Crystal, Symmetry, System, Functional, Remark, Result
NH adsorbed on the clean Rh(111) surface, -, molecularly adsorbed at 1.01 per nm², rev-vdW-DF2, the same calculation in r2SCAN+rVV10 missed its lab check, adsorption energy E_ads (negative = exothermic) -4.79 eV
low-density a-InGaZnO4 (ρ = 5.24 g/cm³), -, "Ga atom (bonded to 4 O at 1.81 to 1.90 Å) (the lower in coupling of 2 such), sample 4, generated by quenching, no defect introduced", r²SCAN with semicore states, such values missed their lab check; a learned potential made the glass, ⁷¹Ga quadrupole coupling constant (C_Q) 19.3 MHz
La2Ni5B4, C2/m, "r2SCAN structure, axes b < c < a", HSE06 + Boltzmann transport with a constant relaxation time, the same calculation in r2SCAN missed its lab check on Hall coefficients for a constant mean free path; so anisotropic that a polycrystal's value can lie far from the mean, orientationally averaged weak-field ordinary Hall coefficient at 295 K -3.96 ×10⁻¹⁰ m³/C
amorphous In-Ga-Zn oxide (In:Ga:Zn = 1:3:6), -, "In atom (neighbours O at 2.08, 2.14, 2.14, 2.16 and 2.19 Å; nearest metal Zn at 3.17 Å; 5.1 Å from the defect) at an O vacancy (charge +1; the missing O was bonded to 1 In, 1 Ga and 2 Zn; nearest metals Ga at 1.9 Å, Zn at 2.0 Å, Zn at 2.3 Å, In at 2.8 Å and Ga at 3.5 Å)", LAK on r²SCAN geometries, not checked against measurements; a learned potential made the glass; the isotropic part lacks core polarization; this form is never the stable one in HSE06, A_iso(¹¹⁵In) 77.9 MHz; weakest principal hyperfine coupling to the indium-115 nucleus 75.7 MHz; principal ¹¹⁵In hyperfine coupling constant of intermediate magnitude 75.8 MHz; ¹¹⁵In A-tensor principal value (largest by absolute value) 82.1 MHz
[MoO(O2)2(OH)(H2O)]⁻ anion in water, -, "pentagonal bipyramidal, singlet, ligand bound by 4 O; ligand, in any protonation state: peroxide", ωB97M-V/SMD//B3LYP-D4 with 12 explicit outer waters, -, total IAO charge on the outer water molecules -0.12 e
amorphous In2O3, -, "In atom (bonded to 5 O at 2.05 to 2.20 Å), defect-free, quenched sample 3", LAK on r²SCAN geometries, "such values missed their lab check, which had only other elements; a learned potential made the glass", ¹¹⁵In C_Q -183 MHz
"amorphous multicomponent oxide with In, Ga and Zn cations in a mole ratio of 1:1:2", -, "H atom (of a hydroxyl; nearest O at 0.979 and 1.78 Å; its O has Zn at 1.96 Å (which has 4 O), In at 2.13 Å (5 O)) at interstitial H (charge +1; as a hydroxyl; nearest metals Zn at 2.3 Å, In at 2.5 Å, Zn at 2.6 Å, In at 2.7 Å and Zn at 3.2 Å)", r²SCAN, "such values missed their lab check, which had only other elements; a learned potential made the glass", electric quadrupole coupling constant C_Q of the ²H nucleus 0.247 MHz; quadrupolar asymmetry parameter ηQ 0.10
GaN, -, "As-vacancy pair (As_N–V_Ga), N↑ − N↓ equivalent to 1 μB at q = -2 and 0 μB at q = -3", HSE, -, "generalized coordinate change ΔQ, charge states -2/-3 1.80 amu^½ Å; maximum ionic displacement between the -2 and -3 charge states 0.18 Å"
Cu, Fm-3m, "N-S pair (interstitial N and S on Cu's site), 108-site supercell", r²SCAN, not checked against measurements, binding energy of the lowest-energy configuration found (positive = attractive) 0.181 eV
elementary step Si2* → 2 Si* on RhAl(110) with mixed Al/Rh termination, -, -, harmonic transition-state theory on optB88-vdW//rev-vdW-DF2, the same calculation in rev-vdW-DF2 missed its lab check on barriers; an adsorbate's atoms are at most weakly bonded to each other, log₁₀ of the forward rate constant kf (s⁻¹) at 200 °C 12.2; log₁₀ of the forward rate constant kf (s⁻¹) at 300 °C 12.3; log₁₀ of the forward rate constant kf (s⁻¹) at 400 °C 12.4
the fourth transition state in the aqueous cleavage of the Si-N bond of Si(NH2)3-NHSiH3 (a cluster model of silicon nitride) by water (helped by ethylenediamine), -, "3 further explicit waters, etchant at 1 mol/L, associative path; at this point: H transfer", B3LYP-D4/C-PCM, -, length of the Si–N bond to the leaving group 1.922 Å; unsigned wavenumber of the imaginary mode 1124 1/cm
"amorphous multicomponent oxide with In, Ga and Zn cations in a mole ratio of 1:2:1", -, "In atom (neighbours O at 2.07, 2.11, 2.13, 2.17 and 2.23 Å; nearest metal Ga at 3.09 Å; 5.04 Å from the defect) at an O vacancy holding one H (charge 0; as H on metal; the missing O was bonded to 3 In and 1 Ga; nearest metals Ga at 2.2 Å, In at 2.4 Å, In at 2.5 Å, In at 2.6 Å and Zn at 3.1 Å)", r²SCAN, a learned potential made the glass; it may ionize in a larger cell; this form is never the stable one in HSE06, s-projected atomic spin population (PAW sphere) 0.003 electrons; atomic p spin population (PAW sphere) 0.000 electrons; d-orbital spin population in the atom's PAW sphere 0.000 electrons
Mg-substituted anatase TiO2 with 1 Mg on the Ti sublattice and 1 vacancy on the O sublattice per 12 f.u., -, "most favorable arrangement found, P1 symmetry, no external stress, a ≤ b in the ideal anatase frame", GGA-PBEsol, not checked against measurements, "length of lattice vector a 3.737 Å; b-axis length 3.822 Å; c lattice parameter 9.755 Å; V_cell/Z 34.82 Å3; largest deviation of α, β or γ from 90° 0.5 degrees"
beta-Si3N4, P63/m, "Mg on Si's site next to interstitial H, charge 0, spin 1/2, about Cs symmetry", r²SCAN on HSE06 geometries, -, N↑ − N↓ summed over all H atoms 0.00 electrons; N↑ − N↓ summed over all Mg atoms 0.00 electrons; N↑ − N↓ summed over all N atoms 1.00 electrons; N↑ − N↓ summed over all Si atoms 0.00 electrons
isolated Pt adatom on a free-standing β-As monolayer, -, -, HSE, the same atoms are lower as another defect; such values missed their lab check, charge-state transition level (0/-) referenced to the VBM 1.85 eV; charge-state transition level (0/-) under the CBM 0.43 eV; (0/-1) transition level referenced to vacuum -4.01 eV
amorphous SiO2 network, -, "one CO2 molecule, at the minimum-energy site of one simulation cell, centre 3.04 Å from the closest atom of the guest-free glass, closest contact O···O = 3.04 Å", r²SCAN on r²SCAN+rVV10 geometries, not checked against measurements; a learned potential made the glass, "solution energy E_sol (gas-phase reference, negative = bound) -0.27 eV"
bare TiN(100), -, "O atom (bonded to C, and to Ti of the surface) of intact adsorbed HCOOH, coverage 0.86 per nm²", r²SCAN ΔSCF on r²SCAN+rVV10 geometries, "its lab check passed, but had no case like this; at best metastable, as a reacted form is lower", "EB(O 1s) (EF = 0, calibrated to one experimental line) 532.66 eV"
Al(CH3CH(CH2)CH3)2Cl* on CoAl(110) with mixed Al/Co termination, -, -, detailed balance with unit sticking on rev-vdW-DF2, "this method missed its lab check on binding energies; some starts fell apart, so it may be short-lived", log₁₀ of the desorption rate coefficient in s⁻¹ at 200 °C -3.4; log₁₀ of the desorption rate coefficient in s⁻¹ at 300 °C 0.4; log₁₀ of the desorption rate coefficient in s⁻¹ at 400 °C 3.1
alpha-Al2O3, R-3c, "Si-vacancy pair (Si_Al–V_O), charge 0, spin 1/2, about C1 symmetry, nucleus: O with 1 Si at 1.81 Å and 3 Al at 1.88 to 1.98 Å, 1.81 Å from the atom with the most spin", HSE, this charge is never the stable one, principal component of A(¹⁷O) with the smallest absolute value -49.1 MHz; ¹⁷O principal hyperfine coupling constant (middle by magnitude) -49.4 MHz; principal component of A(¹⁷O) with the largest absolute value -66.2 MHz; core correction A1c to the ¹⁷O Fermi-contact hyperfine coupling 3.50 MHz
MoOI(ads) → MoI(ads) + O(ads) on Si-terminated tetragonal MoSi2(112), -, -, r²SCAN+rVV10//rev-vdW-DF2, this method puts whole depositions too far uphill, ΔE_rxn (species adsorbed separately) 0.02 eV
NH3 adsorbate on Ge(111) with a complete Ge–Cl termination layer, -, molecularly adsorbed at 0.80 per nm², RPBE-D3//r²SCAN+rVV10, not checked against measurements, adsorption energy E_ads (negative = exothermic) -0.14 eV
"ZnO(10-10)-supported W_4 (clean surface, wurtzite phase)", -, most stable three-dimensional or standing geometry, r²SCAN+rVV10, -, "smallest W-W separation within the cluster 2.29 Å; min. distance to a surface oxygen atom 2.06 Å; net Bader charge of the cluster 1.73 e; net spin magnetisation of the cluster by Hirshfeld partitioning 0.0 μ_B; metal–support adhesion energy of the whole cluster, with the free cluster held in its adsorbed shape (positive if bound) 8.13 eV"
electron-induced loss of a singly charged bromine cation from gas-phase InFBr2 leaving neutral InFBr and 2 free electrons, -, -, PBE0-D3(BJ)//ωB97X-D3(BJ), not checked against measurements, thermodynamic threshold energy at 0 K 14.84 eV
gas-phase dissociation RuCpH(CO) → RuCpH + CO, -, -, r²SCAN-D4//ωB97X-D3(BJ), not checked against measurements, BDE(0 K) 2.54 eV